| Formula | Case | Functional | Remark | Segregation energy relative to a substitutional site in bulk IrAl (negative = favorable segregation) [eV] |
|---|---|---|---|---|
| Al-substituting Cl at the [001] symmetric tilt Σ5 (310) grain boundary in CsCl-type IrAl | solute on the Al site 1.3 Å away from the interface plane, boundary area of 0.85 nm² per solute atom | r²SCAN | not checked against measurements | -1.56 |